Simulation summary

Task: estimate the a collision-limit estimate on ωB97M(2)//PBE0-D3(BJ) with Lindemann falloff result for the gas-phase reaction Rh(CH2CHCHCH2)Cp → RhCp + CH2CHCHCH2 (remark: not checked against measurements; the products need a change of spin).
Answer: log10(k_max / s⁻¹) at 300 °C in 100 Pa N2, with k_max an upper bound on the rate constant -13.0

Task: estimate the ωB97M-V/SMD//B3LYP-D4 result for the aqueous cleavage of the Si-O bond of Si(OH)2F-OSiH3 (a cluster model of SiO2) by water (helped by NH4⁺) (3 further explicit waters, etchant at 1 mol/L, associative path) (remark: this method missed its lab check; in ωB97M-V/SMD it lies below a neighboring minimum, so is no barrier from that side).
Answer: free energy of the hydrogen-transfer transition state TS2 with respect to the isolated reactants at 25 °C 50.2 kJ mol⁻¹ and Gibbs free energy of TS3 (H transfer) relative to the separated reactants at 25 °C 54.9 kJ mol⁻¹

Q: What does HSE06 give for Ir_i in 4H-carborundum (net spin moment: 0 μB for charge +1, 1 μB for charge 0) (remark: such barriers missed their lab check, and real ones can be far lower)?
A: The classical electron capture barrier at charge +1 from the configuration coordinate diagram is 1.07 eV, the non-radiative electron-capture barrier by Marcus theory, starting from charge state +1 is 0.19 eV and the Marcus barrier height for hole trapping at the defect with charge 0 is 0.50 eV.

Q: What does HSE06 on r²SCAN geometries give for a Ga atom (bonded to 4 O at 1.82 to 1.85 Å) in amorphous Ga-Zn oxide (Ga:Zn = 5:1) (defect-free, quenched sample 2) (remark: such values missed their lab check; a learned potential made the glass)?
A: The C_Q (e²qQ/h) of ⁷¹Ga is 12.2 MHz.

Task: estimate the HSE06 + Boltzmann transport with a constant mean free path result for Sc3P2 (space group Pnma, No. 62) (after r2SCAN structural relaxation, unit cell with b < a < c) (remark: not checked against measurements).
Answer: [ρ(B) − ρ(0)]/ρ(0) (orbital, B ⊥ J, mean of three axes, Bλ = 100 T nm) 1.1 %, [ρ(B) − ρ(0)]/ρ(0) (orbital, B ⊥ J, mean of three axes, Bλ = 1000 T nm) 43 %, longitudinal orbital magnetoresistance Δρ/ρ at Bℓ = 100 T nm, averaged over three axes 0.46 % and longitudinal orbital magnetoresistance Δρ/ρ at Bℓ = 1000 T nm, averaged over three axes 15 %

Q: What does HSE06-D3(BJ)//r²SCAN+rVV10 with a ωB97M-V cluster correction give for the etch step (*Si)2(*SiCl)SiCl + HF(g) → (*Si)2(*SiCl)SiF + HCl(g) (HF replacing Cl) on Cl-terminated Si(100)-(2×1) (one Cl per dimer atom) (in-plane cell area of 1.18 nm²) (remark: r2SCAN+rVV10 missed its lab check on barriers)?
A: The activation barrier relative to the adsorbed reactants is 1.23 eV, the ΔETS vs. isolated reactants is 1.11 eV and the reverse barrier from the adsorbed products is 1.39 eV.

Q: What does ωB97X-D3(BJ) give for gaseous AsF4⁻ (singlet, anion of: arsenic tetrafluoride)?
A: The shortest As–F bond length (central atom to ligand) is 1.756 Å, the longest center-to-ligand As–F distance is 1.884 Å, the θ_min(F–As–F) is 86 ° and the widest angle at arsenic between two As–F bonds is 168 °.

Q: What does LAK + Boltzmann transport with a constant relaxation time give for ScAu2 (space group I4/mmm) (r2SCAN structure) (remark: the same calculation in r2SCAN missed its lab check on Hall coefficients for a constant mean free path; the mean Hall coefficient's sign depends on the scattering that is assumed)?
A: The ordinary Hall coefficient R0 at 295 K in a weak field parallel to a (negative for electron-like carriers) is -3.46 ×10⁻¹⁰ m³/C, the ordinary Hall coefficient R0 in the low-field limit (T = 295 K, H ∥ c, negative for electrons) is 1.52 ×10⁻¹⁰ m³/C and the orientationally averaged weak-field ordinary Hall coefficient at 295 K is -1.80 ×10⁻¹⁰ m³/C.

Q: What does r²SCAN+rVV10 give for an unsupported 10-cation-layer (110) slab cleaved from ferroelectric o-HfO2 (Pca21) (polar axis: c, adsorbates: none) (remark: not checked against measurements)?
A: The cation layer 1 effective coordination number (layers numbered from the surface, mean of top and bottom) is 5.3, the cation layer 2 effective coordination number (layers numbered from the surface, mean of top and bottom) is 6.7, the cation layer 3 effective coordination number (layers numbered from the surface, mean of top and bottom) is 6.9, the cation layer 4 effective coordination number (layers numbered from the surface, mean of top and bottom) is 6.8 and the cation layer 5 effective coordination number (layers numbered from the surface, mean of top and bottom) is 6.8.

Task: estimate the HSE06 on r²SCAN geometries result for an O atom (bonded to 2 In and 2 Ga; 3.19 Å from the defect) at an O vacancy (charge +2; the missing O was bonded to 2 In and 2 Zn; nearest metals Zn at 2.3 Å, Zn at 3.1 Å, In at 3.1 Å and In at 3.2 Å) in amorphous InGaZnO4 of low density (5.24 g/cm³) (remark: such values missed their lab check; a learned potential made the glass).
Answer: C_Q(¹⁷O) 2.75 MHz

Q: What does HSE06 on r²SCAN+rVV10 geometries give for the polar Pca2₁ phase of HfO2 with 6.25 cat.% Ti ((111) film with εxx = εyy = -3% in the film plane, one Hf30Ti2O64 SQS supercell, homogeneous reversal, former spacer layers carrying the polarization afterwards and former polar layers acting as spacers) (remark: not checked against measurements)?
A: The barrier height for polarization switching is 21.4 meV per formula unit.

Task: estimate the transition-state theory on ωB97M-V//PBE0-D3(BJ) with Lindemann falloff result for the gas-phase reaction SiH3OH → SiH2O + H2 (remark: this method missed its lab check on main-group rates).
Answer: log10 k (s⁻¹) at 300 °C in 100 Pa N2 -12.3

Q: What does HSE06-D3(BJ)//r²SCAN+rVV10 give for the reaction O-H* + Hf(NO3)4 → O-Hf(NO3)3* + HNO3 on amorphous MoO3 slab with a surface OH density of 4.1 per nm², modeling the native oxide on molybdenum (supercell area of 1.46 nm²) (remark: not checked against measurements; a structure isn't fully relaxed; one patch of a glass that a learned potential made)?
A: The reaction energy to the fully separated products, referenced to the separated reactants is -0.61 eV.

Q: What does r²SCAN+rVV10 give for a neutral As atom on Si's site in clean Si(001)-2x1, As top layer (surface supercell of 2.36 nm²) (remark: this method missed its lab check)?
A: The segregation energy from the ninth to the second atomic layer, negative if favourable is 0.12 eV, the energy change on moving the atom from the ninth to the third layer, between dimer rows is 0.14 eV, the segregation energy from layer 9 to layer 3 (beneath a dimer row), negative if favorable is -0.03 eV, the E(layer 4, between dimer rows) − E(layer 9) is 0.08 eV, the energy change on moving the atom from the ninth to the fourth layer, beneath a dimer row is 0.00 eV and the segregation energy from layer 9 to layer 6, negative if favorable is 0.00 eV.

Task: estimate the PBEsol on r²SCAN+rVV10 geometries result for a shorted thin-film capacitor of wurtzite-structured Ga0.67Sc0.33N(0001) with Ta-terminated TaN(111) as top and bottom electrodes (8 cation monolayers, zigzag-chain minority-cation order, rs-TaN epitaxially strained to the film, single-domain state) (remark: the same calculation in HSE06 missed its lab check; the electrode is strained by up to 6.5%; an interface reacted).
Answer: Schottky barrier for electrons ΦBn (P away from the contact) 1.52 eV, n-type SBH (polarization into the interface) 0.85 eV, hole injection barrier at the electrode from which the polarization points away 1.47 eV and φBp at the interface where P points from the film into the electrode 2.14 eV

Q: What does LDA give for a SrTiO3-based perovskite alloy with 1 La on the Sr sublattice and 1 Al on the Ti sublattice per 4 formula units (lowest arrangement found, (111) film clamped to the lattice of SrRuO3, space group P1, pseudocubic axes a ≤ b ≤ c, single domain at 0 K and fixed strain) (remark: the same calculation in r2SCAN+rVV10 missed its lab check; functionals disagree on how polar it is; for one orientation of the dopants; the cell is polar, so this may be a frozen ferroelectric's response; omits the quantum motion that keeps real SrTiO3 non-polar)?
A: The relative permittivity normal to the film between −1 and +1 MV/cm is 98.1, the P_ind normal to the film (E = 1 MV/cm, stiffer sense) is 7.43 μC/cm² and the out-of-plane energy storage density at 1 MV/cm (stiffer polarity) is 3.44 J/cm³.